DFT results

[at 0 K, r²SCAN] Ca12Be17O29 (F-43m): largest clamped electro-optic coefficient = 0.13 pm/V, maximum clamped EO figure of merit n³r/εr (εr in the field direction) = 0.08 pm/V, clamped Pockels figure of merit n³r maximised over direction = 0.61 pm/V